Calculated properties

* La3Pd in No. 62, (100)-oriented surface, 7.2-Å-thick slab: r²SCAN+SOC density of states N(E) averaged over approximately E_F ± 0.2 eV 1.227 states/eV per atom
* BaRh2Zn2 in No. 139, (100)-oriented surface, 6.7-Å-thick slab: PBEsol density of states N(E) averaged over approximately E_F ± 0.2 eV 0.726 states/eV per atom
* Ta4W3Mo4 in No. 12, (110)-oriented surface, 4.4-Å-thick slab: PBEsol density of states N(E) averaged over approximately E_F ± 0.2 eV 1.072 states/eV per atom
* RhIn2 in No. 225, (110)-oriented surface, 11.1-Å-thick slab: PBEsol density of states N(E) averaged over approximately E_F ± 0.2 eV 0.520 states/eV per atom
* Y6RhZn5 in No. 65, (010)-oriented surface, 7.4-Å-thick slab: HSE06 density of states N(E) averaged over approximately E_F ± 0.2 eV 0.666 states/eV per atom
* Zr2Ni2Ag in No. 127, (100)-oriented surface, 10.5-Å-thick slab: LDA (remark: doubtful: the average over energy may be far from the value at the Fermi level itself, and can even change the other way) density of states N(E) averaged over approximately E_F ± 0.2 eV 0.750 states/eV per atom
* BaY2Ag3 in No. 123, (110)-oriented surface, 10.5-Å-thick slab: LDA density of states N(E) averaged over approximately E_F ± 0.2 eV 0.823 states/eV per atom
* NbAu4Ag in P4/mmm: LDA density of states N(E) averaged over approximately E_F ± 0.2 eV 0.500 states/eV per atom
* ordered Ta0.8Nb0.2C, (001) slab, t ≈ 9 Å, outermost Ta atoms replaced with V: HSE06 density of states N(E) averaged over approximately E_F ± 0.2 eV 0.405 states/eV per atom
* CaFeC, (100) slab, thickness ≈ 12 Å, indices referred to the ordered cell, Y substituted for the outermost Ca: r2SCAN density of states N(E) averaged over approximately E_F ± 0.2 eV 0.623 states/eV per atom
* La2BiS in R-3m: SOGGA density of states N(E) averaged over approximately E_F ± 0.2 eV 0.505 states/eV per atom, average Fermi velocity 4.500 10⁵ m/s
* Ru3PtGa4 in No. 166, (10-10)-oriented surface, 3.7-Å-thick slab: HSE06 density of states N(E) averaged over approximately E_F ± 0.2 eV 0.273 states/eV per atom